Calculated properties

Cr1 Cs1 H6 Mg1 Rb1 [P3m1], spins ferromagnetic
functional: r2SCAN+rVV10
atomic volume: 16.4 Å^3/atom

Re1 Se4 V1 [Cm], at 2 GPa
functional: HSE06+D3(BJ)
density of states within about 0.2 eV of the Fermi energy: 0.176 states/eV per atom